DFT results

1. PdNiGeSi (Pm), +2.4% uniaxial strain along [100], other dimensions held: DFT (PBEsol) density of states within about 0.2 eV of the Fermi level 0.304 states/eV per atom
2. PdPtGeSi (Pm, monoclinic), +1.5% biaxial strain parallel to (001), zero out-of-plane strain: DFT (PBE) density of states within about 0.2 eV of the Fermi level 0.268 states/eV per atom, energy relative to the unstrained cell 6.799 meV/atom, mean in-plane stress, positive in tension 4.323 GPa
3. Li₃TlTe₃ (Pm-3m, cubic): PW91 density of states within about 0.2 eV of the Fermi level 0.436 states/eV per atom
4. Ta₂WCN₂ (Amm2, orthorhombic): DFT (PBE) density of states within about 0.2 eV of the Fermi level 0.054 states/eV per atom
5. TaVC (P3m1, trigonal): DFT (PBEsol) density of states within about 0.2 eV of the Fermi level 0.392 states/eV per atom, mean Fermi velocity 2.561 10⁵ m/s
6. MoAg (Pm-3m, cubic): DFT (PBEsol) density of states within about 0.2 eV of the Fermi level 1.340 states/eV per atom, energy relative to the P21/m structure 555.0 meV/atom
7. ZrTaSi2 (R-3m): DFT (PBE) density of states within about 0.2 eV of the Fermi level 0.583 states/eV per atom, mean Fermi velocity 4.270 10⁵ m/s, shear modulus (Hill average) 56.82 GPa, Young's modulus (Hill average) 149.5 GPa, elastic constant C11 212.8 GPa, elastic constant C12 76.53 GPa
8. TiVO₄ (Imm2, orthorhombic): DFT (PBE) density of states within about 0.2 eV of the Fermi level 0.442 states/eV per atom, spin polarisation near the Fermi level 94.17 %, largest spin moment on one atom 0.775 μB, energy relative to the I-4m2 structure -1.07 meV/atom